Computed values

Q: What does harmonic transition-state theory on rev-vdW-DF2 give for the reaction Al(EtCp)Cl* → AlCl* + (EtCp)* on Al/Ru-terminated RuAl(110) (remark: this method missed its lab check on barriers; an adsorbate's ring lies on the surface, and has nearly left its metal)?
A: The log10 k_fwd (s⁻¹) at 200 °C is 11.7, the log10 k_fwd (s⁻¹) at 300 °C is 11.9 and the log10 k_fwd (s⁻¹) at 400 °C is 12.1.

Task: estimate the r²SCAN+rVV10 result for the reaction O-Zr(NMe2)3* + H2O → O-Zr(NMe2)2(OH)* + HNMe2 (co-reactant's ligand exchange; following O-H* + Zr(NMe2)4 → O-Zr(NMe2)3* + HNMe2; the grafted Zr is bonded to two O and one OH of the surface) on hydroxylated m-HfO2(001) with 7.6 bridging OH per nm² (simulation cell of area 1.06 nm²).
Answer: post-reaction HOMO level of the slab relative to E_vac (any gaseous by-product removed) -5.25 eV, position of the reacted slab's lowest empty electronic state relative to E_vac after release of any product gas -1.57 eV and change in outward dipole moment per cell from the pre-reaction to the post-reaction surface (any gaseous product removed) 0.16 e Å

Q: What does HSE06 give for Be on Al's site in wurtzite AlN [P63mc] (charge 0, spin 1/2, about C3v symmetry, nucleus: Al with 4 N at 1.87 to 1.90 Å, 1.89 Å from the atom with the most spin, mean of 3 alike) (remark: the isotropic part lacks core polarization)?
A: The isotropic component of the aluminum-27 hyperfine interaction is -27.3 MHz and the axial part b of the aluminum-27 hyperfine interaction (A∥ = A_iso + 2b) is 1.04 MHz.

Q: What does optB86b-vdW on r²SCAN geometries give for Sb at the Ti position in Ti3SiC2 [P63/mmc, no. 194] (energetically preferred site among the inequivalent ones) (remark: not checked against measurements)?
A: The heat of solution of antimony (references: bulk Sb and bulk Ti) is 5.65 eV.

Task: estimate the RPBE//r²SCAN+rVV10 result for the reaction GaCH3(g) + H* → GaH(CH3)* (insertion in a surface bond) at a surface Ge atom on H-covered Ge(001)-2×1 (2.56 nm² cell) (remark: not checked against measurements).
Answer: adsorption energy prior to reaction, negative for binding -0.01 eV and E_rxn (product vs. separated reactants) -0.82 eV

Q: What does r²SCAN ΔSCF on r²SCAN+rVV10 geometries give for an O atom (in C2H6ClO3Si; bonded to 2 O) of the adsorbed product of the step O-SiMe2Cl* + O3 → O-SiMeCl(OOOMe)* (earlier: SiMe2Cl2 binds at O-H and loses Cl as HCl) on α-cristobalite SiO2(101) surface with 4.9 single silanol groups per nm² (adsorption density 0.61 nm⁻²) (remark: not checked against measurements; the product may have lower forms)?
A: The initial-state part of the O 1s shift (relative to O bonded to 2 O in gaseous O3) is -4.15 eV.

Q: What does PBEsol give for interstitial Br (Br_i) diffusion in GaAs (path: the lowest for long-range travel, charge +1)?
A: The migration energy is 1.14 eV.

Q: What does PBEsol on r²SCAN geometries give for Ti solute in AlRh [Pm-3m, no. 221] (chemical-potential range limited by precipitation of the pure elements or by vacancies forming spontaneously, without other compounds as competing phases) (remark: the same calculation in r2SCAN missed its lab check)?
A: The equilibrium Ea for Al-vacancy-assisted diffusion from the ground-state site, Rh-rich is 2.73 eV and the equilibrium activation energy Q for diffusion via Al vacancies in the Al-rich limit, measured from its lowest-energy site is 4.67 eV.

Task: estimate the LAK on r²SCAN geometries result for P63mc GaN containing 1.2×10²¹ cm⁻³ of Ti_Ga substitutional defects (2.78% of Ga sites) (neutral dopants repeated periodically, r2SCAN lattice constants of the undoped host, site symmetry m (Cs), SOC neglected) (remark: not checked against measurements; another form is close in energy, and other methods may prefer it; one dopant per cell can't show mixed charge states; dopant states pin the Fermi level, so the carrier count is an estimate).
Answer: free-electron-to-donor ratio n/ND 0.06

Task: estimate the HSE06 result for Ga_As near the Al2O3/In0.5Ga0.5As(110) interface (0.7 Å into the In0.5Ga0.5As from interface 1, the upper (110) face of In0.5Ga0.5As against Al2O3, at a site bonded to 1 Al + 2 Ga + 1 In) (remark: one site in one model).
Answer: total spin magnetisation in charge state 0 0.00 μB, d(Ga–O), shortest bond of the Ga atom, q = 0 2.013 Å and IAO charge of the Ga atom, charge state 0 -0.04 e

Task: estimate the HSE06 result for Ni at the Zr position in monoclinic ZrO2 [P21/c, no. 14] (charge -1, spin 1/2, about C1 symmetry, nucleus: O with 3 Zr at 2.13 to 2.39 Å and 1 Ni at 2.19 Å, 2.19 Å from the atom with the most spin).
Answer: atomic p spin population ρp (PAW sphere) -0.013 electrons

Q: What does RPBE on r²SCAN geometries give for Zn at the Ti position in Ti2N [P42/mnm, no. 136] (remark: not checked against measurements)?
A: The heat of solution of zinc (references: bulk Zn and bulk Ti) is 3.03 eV.

Q: What does rev-vdW-DF2//r²SCAN+rVV10 give for the reaction CH3* + H* → CH4(g) (recombinative desorption) at two bonded surface atoms (In-CH3 and P-H) on otherwise clean InP(111)A 2×2 surface (surface supercell of 1.80 nm²) (remark: r2SCAN+rVV10 missed its lab check on barriers; a higher saddle may lie on the way)?
A: The forward activation energy is 1.61 eV and the Ea,rev (from adsorbed products) is 2.13 eV.

Task: estimate the HSE06 on r²SCAN geometries result for an O atom (bonded to 2 In and 2 Zn; 3.15 Å from the defect) at an O vacancy holding one H (charge -1; as H on metal; the missing O was bonded to 4 In; nearest metals In at 1.7 Å, In at 2.4 Å, In at 2.5 Å, In at 2.5 Å and Zn at 2.8 Å) in In-Zn-O in the amorphous phase (In:Zn at. ratio 2:1) (remark: such values missed their lab check; a learned potential made the glass; it may ionize in a larger cell; metals trap two of the electrons, and in HSE06 such forms are almost never as stable as charge +1; includes a lasting rearrangement of the glass).
Answer: ¹⁷O quadrupolar coupling constant C_Q 1.28 MHz

Q: What does RPBE on rescaled r²SCAN geometries give for a free-standing wire, 0.82 nm across and running along [10-10], of Ta2N [P-3m1, no. 164] (21-atom Ta14N7 repeat unit) (remark: another spin state competes)?
A: The DOS at EF is 0.717 states/(eV atom).

Task: estimate the rev-vdW-DF2 result for the surface dissociation step HfHCl2* + * → HfCl2* + H* on Hf/N-terminated HfN(100) (remark: this method puts whole depositions too far uphill).
Answer: surface reaction energy ΔE, each adsorbate in its own cell 0.36 eV

Task: estimate the r²SCAN+rVV10//rev-vdW-DF2 result for the dissociation step CO(a) → C(a) + O(a) on Mo(110) with a pre-existing adlayer of 6.2 Br atoms per nm² (A = 1.12 nm²) (remark: not checked against measurements).
Answer: surface reaction energy ΔE, each adsorbate in its own cell -1.68 eV

Task: estimate the LAK on r²SCAN geometries result for the 12 Zn atoms in amorphous In-Ga-Zn oxide (In:Ga:Zn = 3:2:1) (defect-free, quenched sample 8) (remark: such values missed their lab check; a learned potential made the glass).
Answer: mean abs(C_Q) of Zn-67 over all sites 20.4 MHz, mean absolute ⁶⁷Zn quadrupolar coupling constant C_Q over the 8 sites coordinated by 4 O atoms 22.1 MHz and mean absolute ⁶⁷Zn quadrupolar coupling constant C_Q over the 4 sites coordinated by 5 O atoms 16.9 MHz

Task: estimate the r2SCAN result for an O atom (bonded to 3 In; 3.79 Å from the defect) at an O vacancy holding one H (charge +1; as H on metal; the missing O was bonded to 3 In; nearest metals In at 2.1 Å, In at 2.2 Å, In at 2.9 Å, In at 3.7 Å and In at 3.7 Å) in amorphous mixed oxide of indium, gallium and zinc in the atomic proportions 4:1:1 (remark: not checked against measurements; a learned potential made the glass; without the cell's charged background, about 0.2 eV higher per unit of positive charge; with the core hole its sign may differ).
Answer: initial-state O 1s binding energy relative to the average for oxygen in the defect-free film -0.02 eV and initial-state oxygen 1s core-electron binding energy minus that of the same atom without the defect 0.39 eV

Task: estimate the RPBE on rescaled rev-vdW-DF2 geometries result for Ti(0001) with one Ti atom 2.2 Å below the surface replaced by Zn (remark: the same calculation in rev-vdW-DF2 missed its lab check on pure metals; magnetic, but relaxed without spin).
Answer: Zn_Ti defect formation energy with chemical potentials from solid Zn and solid Ti -0.13 eV and segregation energy relative to the equivalent site 4.5 Å below the surface (negative if this site is favored) 0.19 eV

Task: estimate the HSE06 (relaxed in HSE06) result for H interstitial in amorphous In-Ge-O (In:Ge = 5:1) (independent structural model 6 with 155 atoms) (remark: a learned potential made the glass; the activation energy is too high, to judge by measurements on In-Ga-Zn oxides).
Answer: long-range migration barrier from the lowest-energy site, charge state +1 1.21 eV

Task: estimate the r²SCAN on r²SCAN+rVV10 geometries result for a surface Co atom (bonded to H and 9 Co; level with the adsorbate-free surface's top heavy atom; one of 6 alike) beside the adsorbed product of the step SiH2* → SiH* + H* (earlier: SiH4 dissociates at its bond to H, then the fragment gives H to the face) on Co(0001) (clean surface) (adsorption density 1.19 nm⁻²) (remark: the product may have lower forms).
Answer: net Bader charge of the cobalt atom in the ground state 0.07 e, Bader charge on Co in the core-hole state, including the charge of the hole -0.05 e, ground-state local spin moment of Co 1.85 μB and spin moment on the cobalt atom in the core-hole final state 0.48 μB

Q: What does HISS give for O vacancy with added F near the amorphous Al2O3/amorphous SiO2 interface (within non-crystalline Al2O3, 2.1 Å from interface no. 1) (remark: one site in one model; includes a wider rearrangement of the stack; the same calculation in HSE06 missed its lab check)?
A: The E(+1/-1) − EV, with EV of amorphous Al2O3 is 5.42 eV.

Q: What does r²SCAN+rVV10//rev-vdW-DF2 give for Ni(CH3NC(CH3)NCH2)(Me-amd) adsorbed on Al-terminated Ni2Al3(10-11) (Me-amd: N,N'-dimethylacetamidinate) (remark: the same calculation in rev-vdW-DF2 missed its lab check)?
A: The energy of formation from Ni(s), CH4(g), NH3(g) and H2(g) is 5.91 eV.

Task: estimate the ωB97M-V//ωB97X-D3(BJ) result for the homogeneous gas reaction Si(OCH3)4 + Cl → Si(OCH2)(OCH3)3 + HCl (abstraction by Cl).
Answer: reaction enthalpy ΔHr (298 K) -27.1 kJ/mol, ΔG of reaction at 100 °C and 1 bar -41.4 kJ/mol, ΔG of reaction at 200 °C and 1 bar -45.7 kJ/mol, ΔG of reaction at 300 °C and 1 bar -50.2 kJ/mol and ΔG of reaction at 400 °C and 1 bar -54.9 kJ/mol

Task: estimate the PBEsol result for random substitution of copper by niobium in Cu [Fm-3m, no. 225] (concentration of 12.0 per 100 host sites).
Answer: DOS at EF 0.49 states/(eV atom)

Q: What does LAK on r²SCAN geometries give for an O atom (bonded to 1 Ga and 3 Zn at 1.96 to 2.03 Å) in amorphous In-Ga-Zn oxide (In:Ga:Zn = 2:1:3) (defect-free, quenched sample 3) (remark: such values missed their lab check; a learned potential made the glass)?
A: The ¹⁷O quadrupolar coupling constant C_Q is 1.32 MHz.

Task: estimate the HISS result for an O vacancy near the interface of nitrided SiO2 on 4H-SiC(11-20) (2.0 Å from interface 1 in a-SiO2, coordinated by 2 Si) (remark: one site in one model; a metastable level in HSE06; the same calculation in HSE06 missed its lab check).
Answer: Fermi level above the 4H-SiC VBM at which charge states +2 and +1 have equal formation energy 0.86 eV

Task: estimate the HSE06 result for Sb at the Y position in cubic Y2O3 [Ia-3, no. 206] (charge -3, spin 1/2, on the Y site with 6 O at a mean 2.28 Å, about C2 symmetry, nucleus: O with 3 Y at 2.20 to 2.23 Å, 3.26 Å from the atom with the most spin, mean of 2 alike) (remark: this charge is never the stable one).
Answer: ¹⁷O A_iso -12.6 MHz, anisotropic ¹⁷O hyperfine coupling constant b (A∥ = a + 2b) -3.26 MHz, ¹⁷O nuclear quadrupole coupling e²Qq/h -0.77 MHz, quadrupolar asymmetry parameter ηQ 0.75, site spin magnetisation (Voronoi-cell integration) 0.028 electrons and net s-electron spin within the atom's projector augmented-wave sphere 0.002 electrons

Q: What does rev-vdW-DF2//r²SCAN+rVV10 give for the reaction La(SCH3)2* + Cl* → La vacancy + LaCl(SCH3)2(g) at a top La atom (originally bonded to 8 Cl) on LaCl3(10-10) (cell area 1.96 nm²) (remark: not checked against measurements)?
A: The E_des of the etch product is 5.37 eV.

Q: What does r²SCAN on HSE06 geometries give for C on Si's site next to C on Si's site in 4H-SiC [P63mc] (4H polytype, charge +1, spin 1/2, on the quasi-cubic site of Si and the quasi-cubic site of Si, about C1 symmetry, nucleus: C with 1 C at 1.66 Å and 3 Si at 1.92 to 1.94 Å, 2.51 Å from the atom with the most spin)?
A: The site spin magnetisation (Voronoi-cell integration) is 0.058 electrons.

Q: What does HSE06 on r²SCAN+rVV10 geometries give for Ga/P co-substituted Hf0.5Zr0.5O2 (monoclinic, P21/c) with cation fractions of 9.38% and 9.38%, respectively (stress-free, Hf13Zr13Ga3P3O64 SQS supercell, one configuration) (remark: not checked against measurements)?
A: The calculated band gap (counting any defect levels) is 5.1 eV.